DFT results

orthorhombic intermetallic MnFeCoNi (Pmm2), in the MnFePtNi lattice by MS2 -> theoretical band gap 0.0 eV
monoclinic intermetallic Pd3Ag2Cu2 (C2/m) by EAM (force field) -> bulk modulus 150 GPa
Mn2CrTe6 (C2/m) by r2SCAN+rVV10 -> density 6.475 g/cm³, mean distance to the nearest neighbour 2.702 Å, lattice constant a 13.85 Å, lattice constant b 3.897 Å, lattice constant c 9.029 Å, β of the conventional cell 102.5 °
triclinic intermetallic MgY2Zn2Cd2 (P-1) by WC -> density of states within about 0.4 eV of the Fermi level 0.603 states/eV per atom